First-principles data

Q: What does RPBE//rev-vdW-DF2 give for HCOOH* → CHOH* + O* on Ru(10-15) precovered with 8.9 O/nm² (1.35 nm² surface supercell) (remark: the barrier may be too high, as the path starts above the reactants' lowest state; the layer rearranges into a higher form than its reference, and a lower one may exist; the search may have missed a lower arrangement of the layer)?
A: The activation barrier from the adsorbed reactant is 1.63 eV, the energy of the transition state relative to the gas-phase reactant is 1.38 eV and the energy of the transition state less that on the clean surface, both relative to the gas is 1.04 eV.

Q: What does rev-vdW-DF2 give for an adatom of H on free-standing monolayer WSe2 (2H) under 2% biaxial compression (remark: the same atoms are lower as another defect; not checked against measurements)?
A: The formation energy when neutral (from H2 gas) is 1.95 eV.

Task: estimate the ωB97M-V//r2SCAN+rVV10 result for the reaction O-H* + O-Hf(NMe2)3* → (O)2Hf(NMe2)2* + HNMe2 (later ligand exchange; following O-H* + Hf(NMe2)4 → O-Hf(NMe2)3* + HNMe2; the grafted Hf is bonded to one O and one OH of the surface) on a-Ta<sub>2</sub>O<sub>5</sub> surface, OH coverage 4.7 nm⁻² (surface cell area 1.27 nm²) (remark: r2SCAN+rVV10 missed its lab check on barriers; one patch of a glass that a learned potential made; the path ends above the lowest product, and the step's own rise may be far lower; the starting surface has a lower form).
Answer: overall barrier (largest rise from any state to a later one, desorption included) 1.86 eV

Q: What does r2SCAN+rVV10 give for the reaction Ga-O + HCl → Ga-Cl + H-O of one molecule with one Ga-O bond in InGaZnO<sub>4</sub> (amorphous) (typical Ga–O bond 1.87 Å, attacked Ga with 5 O, leaving O bonded to 1 Ga, 2 Zn and 1 In, angles to the bond 103°, 106° and 131°) (remark: this method missed its lab check on reaction energies; a learned potential made the glass; other bonds change too; the search is unsure in glasses with a metal; the molecule falls apart with no barrier; the attacked bond doesn't fully break)?
A: The reaction energy (from the free gas and the empty glass, negative if favourable) is 1.49 eV.

Q: What does r2SCAN with half a core hole give for an O atom (of a hydroxyl; neighbours Zn at 2.05 Å (which has 4 O), In at 2.18 Å (6 O), In at 2.22 Å (5 O); H at 1.020 Å; 1.02 Å from the defect) at interstitial H (charge +1; as a hydroxyl; nearest metals Zn at 2.2 Å, In at 2.5 Å, Zn at 2.5 Å, In at 2.5 Å and In at 2.6 Å) in In-Ga-Zn oxide (amorphous, 5:1:6 metal atomic ratio) (1 eV broadening applied, energy calibrant: measured ZnO peak) (remark: not checked against measurements; a learned potential made the glass)?
A: The peak cross-section of the O K-edge absorption (1st of 2 peaks) is 0.50 Mb and the peak cross-section of the O K-edge absorption (2nd of 2 peaks) is 1.66 Mb.

Q: What does DFT-HSE06 give for the S-vacancy pair (SN–VN) in gallium mononitride (charge +1, spin 1/2, about C1 symmetry, nucleus: Ga with 3 N at 1.95 to 1.96 Å and 1 Ga at 2.62 Å, 3.27 Å from the atom with the most spin) (remark: the isotropic part lacks core polarization)?
A: The isotropic ⁶⁹Ga hyperfine coupling a is 397 MHz and the axial ⁶⁹Ga hyperfine coupling b (A∥ = a + 2b) is 27.8 MHz.

Task: estimate the DFT-HSE06 result for the Mg-H pair (Mg<sub>Sc</sub>–H<sub>i</sub>) in cubic scandium sesquioxide (lowest formation energy configuration for each q) (remark: the pair may not be bound; not checked against measurements).
Answer: relaxation volume (charge -2, Fermi level at the valence band top) 3.4 Å³, relaxation volume (charge -2, Fermi level at the conduction band bottom) 0.8 Å³, slope of the formation energy with tensile biaxial strain in the (001) plane (charge -2, Fermi level at the valence band top, minimum over orientations) -50 meV/%, slope of the formation energy with tensile biaxial strain in the (001) plane (charge -2, Fermi level at the valence band top, maximum over orientations) -37 meV/%, slope of the formation energy with tensile strain under uniaxial stress along [110] (charge -2, Fermi level at the valence band top, minimum over orientations) -30 meV/% and slope of the formation energy with tensile strain under uniaxial stress along [110] (charge -2, Fermi level at the valence band top, maximum over orientations) 3 meV/%

Task: estimate the DD-r2SCAN result for the Nb-vacancy pair (NbZr–VZr) in monoclinic zirconium(IV) oxide (lowest formation energy configuration for each q) (remark: not checked against measurements).
Answer: lowest principal value of the elastic dipole (positive if it expands the crystal) (charge -3, Fermi level at the valence band top) -2.4 eV, middle principal value of the elastic dipole (positive if it expands the crystal) (charge -3, Fermi level at the valence band top) 0.3 eV and highest principal value of the elastic dipole (positive if it expands the crystal) (charge -3, Fermi level at the valence band top) 13.6 eV